ilmenite-type sodium manganese trichloride; HSE12s; largest local spin magnetic moment μ_spin: 4.673 Bohr magnetons
tetragonal potassium manganese chloride [P4/mbm, no. 127], (100) surface, t_film = 6.9 Å; PBEsol (remark: not the ground state); largest local spin magnetic moment μ_spin: 4.388 Bohr magnetons
BaRuO4F [C2/m]; LC-ωPBE; largest local spin magnetic moment μ_spin: 0.444 Bohr magnetons
MnBiO4 [I41/amd]; HLE16; largest local spin magnetic moment μ_spin: 2.385 Bohr magnetons